Simulation summary

r2SCAN+rVV10 predicts that polar orthorhombic (Pca21) HfO2 ((111) film at +1% biaxial strain) has an effective coordination number (ECN) of Hf of 6.8, an average bond length l_av of Hf of 2.138 Å, an effective coordination number (ECN) of O of 3.4 and an average bond length l_av of O of 2.137 Å.